At the r²SCAN level, Ba2CaCrN4 (space group Pmmn, orthorhombic) shows a Ba 5p orbital occupancy per atom of 5.9, an occupied Ba 5p band center relative to the valence band maximum of -12.31 eV, a Cr 3d orbital occupancy per atom of 4.3, an occupied Cr 3d band center relative to the valence band maximum of -3.47 eV, a N 2p orbital occupancy per atom of 4.3 and an occupied N 2p band center relative to the valence band maximum of -2.25 eV.

At the HSE level, NH4HF2 (space group Pmna, orthorhombic) shows a computed lowest direct bandgap of 9.31 eV and a computed electronic band gap E_g with SOC included of 9.29 eV.

According to r²SCAN, L1₁-ordered PtCu has an ε′(633 nm) of -11 and an ε_2 at 633 nm of 18.

According to r²SCAN, BiScO3 (space group P21/c, monoclinic) has a bulk modulus K of 82 GPa.